{"compound": "TiSe2", "space_group": "P63/mmc", "system": "at 2 GPa", "method": "PBE+D3(BJ)", "remark": "doubtful", "mean density of states in a window of roughly ±0.2 eV centred on EF [states/eV per atom]": 0.317}
{"compound": "CeZr", "space_group": "R-3m", "method": "DFT (PBEsol)", "mean density of states in a window of roughly ±0.2 eV centred on EF [states/eV per atom]": 2.405, "avg. Fermi velocity vF [10⁵ m/s]": 2.700}